Computed values

Q: What does PBE give for orthorhombic B4DyNi [Imma]?
A: The volume is 10.3 Å³ per atom.